DFT results

We ran PBE+D3 on an ultrathin sheet of SnMgO₂ (remark: doubtful: it includes the strain energy of another functional's geometry) and found that its formation energy is -1.7 eV per atom.